Simulation summary

Ta5Ni8 (R-3m), (10-11) surface, 4.1 Å film by r2SCAN+rVV10 → theoretical bandgap 0.00 eV
Cr23C6 (Fm-3m, cubic), substitutional Ge impurity at the Cr site (12-fold site), sublattice concentration 1/23 by HSE03 → N(E) within ~0.4 eV of EF 0.521 states/eV per atom
Mg5PbGe6O18 (C2/c, monoclinic), far configuration by OFR2 (remark: doubtful: it includes the strain energy of another functional's geometry) → energy change ΔE on forming the pair from isolated defects -0.307 eV
Ti3B3N (Cmcm, orthorhombic), (001) surface plane, 6.0 Å thick by DFT (r2SCAN) → N(E) within ~0.2 eV of EF 0.437 states/eV per atom